Simulation summary

When 3R-NbS2 ((0001) in-plane biaxial strain of -0.5%) is calculated with HSE06+D3(BJ), the V/N is 17.9 Å³/atom.

We ran HISS on Ca4Pt (space group P2/m) and found that its V/N is 38.2 Å³/atom.